According to PBE0-D3(BJ), the gas-phase reaction La(NEtMe)3 → La(NEtMe)2 + NEtMe has a La-N distance to the leaving ligand in the reactant of 2.285 Å, a total Wiberg-Mayer bond order to the leaving ligand of 0.94, a relaxed force constant of the bond that breaks of 172 N/m, a Bader charge on the leaving ligand in the reactant of -0.67 e and an electronic dissociation energy to unrelaxed fragments of 336 kJ/mol.
At the PBE0-D3(BJ) level, the gas-phase reaction La(NEt2)3 → La(NEt2)2 + NEt2 shows a La-N distance to the leaving ligand in the reactant of 2.306 Å, a total Wiberg-Mayer bond order to the leaving ligand of 0.90, a relaxed force constant of the bond that breaks of 162 N/m, a Bader charge on the leaving ligand in the reactant of -0.68 e and an electronic dissociation energy to unrelaxed fragments of 349 kJ/mol.
According to PBE0-D3(BJ), the gas-phase reaction LaCl3(NMe3) → LaCl3 + NMe3 has a La-N distance to the leaving ligand in the reactant of 2.572 Å, a total Wiberg-Mayer bond order to the leaving ligand of 0.39, a relaxed force constant of the bond that breaks of 83 N/m, a Bader charge on the leaving ligand in the reactant of 0.10 e and an electronic dissociation energy to unrelaxed fragments of 152 kJ/mol.
According to PBE0-D3(BJ), the gas-phase reaction LaCl2(NEtMe) → LaCl2 + NEtMe has a La-N distance to the leaving ligand in the reactant of 2.203 Å, a total Wiberg-Mayer bond order to the leaving ligand of 1.10, a relaxed force constant of the bond that breaks of 222 N/m, a Bader charge on the leaving ligand in the reactant of -0.57 e and an electronic dissociation energy to unrelaxed fragments of 373 kJ/mol.
According to PBE0-D3(BJ), the gas-phase reaction LaCp3(NMe3) → LaCp3 + NMe3 has a La-N distance to the leaving ligand in the reactant of 2.830 Å, a total Wiberg-Mayer bond order to the leaving ligand of 0.26, a relaxed force constant of the bond that breaks of 40 N/m, a Bader charge on the leaving ligand in the reactant of 0.04 e and an electronic dissociation energy to unrelaxed fragments of 95 kJ/mol.
According to PBE0-D3(BJ), the gas-phase reaction La(NHMe)3 → La(NHMe)2 + NHMe has a La-N distance to the leaving ligand in the reactant of 2.270 Å, a total Wiberg-Mayer bond order to the leaving ligand of 1.01, a relaxed force constant of the bond that breaks of 186 N/m, a Bader charge on the leaving ligand in the reactant of -0.67 e and an electronic dissociation energy to unrelaxed fragments of 361 kJ/mol.